At the HSE06 level, a silicon–carbon divacancy in 3C-SiC (3C structure, defect charge +1, electron spin 3/2, nearly C3v-symmetric) (remark: a state with opposed spins is lower; not HSE06's ground state) shows a net spin on all the C atoms of 2.80 electrons and a net spin on all the Si atoms of 0.20 electrons.